First-principles data

Compound, System, Functional, Remark, Zn 1s XPS binding energy shift (initial-state approximation) referenced to the mean of all Zn sites in the defect-free film [eV], "Zn 1s binding energy shift without final-state effects, relative to the same atom in the absence of the defect [eV]"
low-density non-crystalline InGaZnO4 (mass density 4.75 g/cm³), "Zn atom (neighbours O at 1.89, 1.95, 2.00 and 2.01 Å; nearest metal Zn at 2.97 Å; 3.65 Å from the defect) at an O vacancy (charge +2; the missing O was bonded to 1 In, 1 Ga and 1 Zn; nearest metals Zn at 1.7 Å, In at 2.3 Å, Ga at 2.3 Å, Ga at 3.3 Å and Zn at 3.5 Å)", r²SCAN, "not checked against measurements; a learned potential made the glass; without the cell's charged background, about 0.2 eV higher per unit of positive charge; with the core hole its sign may differ", -0.04, 0.57